tetragonal PbSn₂ZnTe₄ (P4mm, no. 99), at a pressure of 2 GPa by optB88-vdW -> density of states within about 0.2 eV of the Fermi level 0.178 states/eV per atom
MoCo2Pt (I4/mmm), on the lattice of MoCo2Ni by PBEsol -> density of states within about 0.2 eV of the Fermi level 1.089 states/eV per atom, mean Fermi velocity 2.670 10⁵ m/s, spin polarisation near the Fermi level -9.26 %, largest spin moment on one atom 0.314 μB
monoclinic PdGeSe₄ (P2/m, no. 10) by LDA -> density of states within about 0.2 eV of the Fermi level 0.233 states/eV per atom
orthorhombic Hf₃B₄ (Immm, no. 71), at a pressure of 15 GPa by v2-sregTM (remark: doubtful: the average over energy may be far from the value at the Fermi level itself, and can even change the other way) -> density of states within about 0.2 eV of the Fermi level 0.362 states/eV per atom